First-principles data

gaseous BHEt, name: ethylhydridoboron by ωB97M-V//ωB97X-D3(BJ) → boron 2p content of the orbital vacated by vertical electron removal 65 %, boron 2s content of the orbital vacated by vertical electron removal 14 %, hydrogen 1s content of the orbital vacated by vertical electron removal 9 %, weight of the vertical-ionisation hole orbital outside the span of the occupied free-atom shells 7 %, r_rms of the orbital vacated on vertical ionisation 1.5 Å
gaseous BH(NMe3), name: hydrido(trimethylamine)boron by ωB97M-V//ωB97X-D3(BJ) (remark: a ground state's spin is unsure) → boron 2p content of the orbital vacated by vertical electron removal 54 %, boron 2s content of the orbital vacated by vertical electron removal 31 %, hydrogen 1s content of the orbital vacated by vertical electron removal 5 %, weight of the vertical-ionisation hole orbital outside the span of the occupied free-atom shells 5 %, r_rms of the orbital vacated on vertical ionisation 1.5 Å